ωB97M-V//r2SCAN+rVV10 run on fluorinated (-111)-oriented slab of monoclinic HfO2 with 18.3 × 10¹⁴ fluorine atoms per cm², reaction Hf(CH3COO)2* + 2 F* → Hf vacancy + HfF2(CH3COO)2(g) at a top Hf atom (originally bonded to 6 F; already out on the surface, 6.3 Å from its lattice site), in a rebuilt form of the surface, 1.31 nm² cell (remark: not checked against measurements; the surface has many rebuilt forms, and lower ones may exist; the surface is metastable, as it has a lower form) finished: etch product desorption energy = 3.88 eV
RPBE//r2SCAN+rVV10 run on β-ZrF4(100) with one added ZrF4 unit, reaction Zr(CH3COO)2* + 2 F* → ZrF2(CH3COO)2(g) at the added Zr atom (originally bonded to 6 F), 1.54 nm² cell (remark: not checked against measurements) finished: etch product desorption energy = 0.04 eV
rev-vdW-DF2//r2SCAN+rVV10 run on fluorine-terminated rutile SnO2(110) at 9.3 F nm⁻², reaction Sn(NH2)4* → Sn vacancy + Sn(NH2)4(g) at a top Sn atom (originally bonded to 5 O and 1 F), 1.29 nm² cell (remark: not checked against measurements; a state is an ion pair, not a neutral adsorbed molecule; a state may be metastable; sensitive to the slab's thickness) finished: etch product desorption energy = 3.62 eV
ωB97M-V//r2SCAN+rVV10 run on ScF3(100) (6-fold coordinated site), reaction Sc(NH3)* + 3 F* → Sc vacancy + ScF3(NH3)(g) at a top Sc atom (originally bonded to 6 F), 1.62 nm² cell (remark: not checked against measurements; a state may be metastable; includes a rearrangement of the surface; the vacancy's form may be peculiar to r2SCAN+rVV10) finished: etch product desorption energy = 4.43 eV
ωB97M-V//r2SCAN+rVV10 run on GaF3(01-12) with a single extra GaF3 formula unit, reaction Ga(C2H5)3* → Ga(C2H5)3(g) at the added Ga atom (originally bonded to 6 F), 2.01 nm² cell (remark: not checked against measurements; a state may be metastable) finished: etch product desorption energy = 2.34 eV
RPBE//r2SCAN+rVV10 run on SnF4(001), reaction Sn(CF3COO)* + 3 F* → Sn vacancy + SnF3(CF3COO)(g) at a top Sn atom (originally bonded to 6 F), 1.65 nm² cell (remark: not checked against measurements) finished: etch product desorption energy = 1.04 eV
ωB97M-V//r2SCAN+rVV10 run on α-AlF3(01-12) at the hexacoordinated surface site, reaction Al(Me2amd)3* → Al vacancy + Al(Me2amd)3(g) (Me2amd = N,N'-dimethylacetamidinate) at a top Al atom (originally bonded to 6 F), 1.92 nm² cell (remark: not checked against measurements; a state may be metastable) finished: etch product desorption energy = 4.65 eV
HSE06-D3(BJ)//r2SCAN+rVV10 run on (10-10) facet of LaCl3, reaction La(N2H4)* + 3 Cl* → La vacancy + LaCl3(N2H4)(g) at a top La atom (originally bonded to 8 Cl), 1.96 nm² cell (remark: not checked against measurements) finished: etch product desorption energy = 5.05 eV
ωB97M-V//r2SCAN+rVV10 run on SrF2(111), reaction Sr(OiPr)2* → Sr vacancy + Sr(OiPr)2(g) at a top Sr atom (originally bonded to 7 F), 1.29 nm² cell (remark: not checked against measurements) finished: etch product desorption energy = 6.91 eV